Computed values

omega-Ti, +0.75% uniaxial strain along [0001] | DFT (LDA) | frequency of the lowest Γ-point optical mode (negative values denote imaginary frequencies): 128.1 cm^-1
trigonal KMgAsCl₆ in P312, on the lattice of KMgSbCl6 | DFT-r2SCAN | frequency of the lowest Γ-point optical mode (negative values denote imaginary frequencies): 51.95 cm^-1 | mean high-frequency relative permittivity: 2.967 | mean long-wavelength refractive index: 1.722 | signed birefringence (n_ε − n_ω): -0.157
chromatite (CaCrO₄), at 5 GPa | DFT-PBEsol | frequency of the lowest Γ-point optical mode (negative values denote imaginary frequencies): -49.93 cm^-1
tetragonal CaPdAl₆ in P4/mmm, -1.6% biaxial strain in the (001) plane | DFT-PBEsol | frequency of the lowest Γ-point optical mode (negative values denote imaginary frequencies): 102.0 cm^-1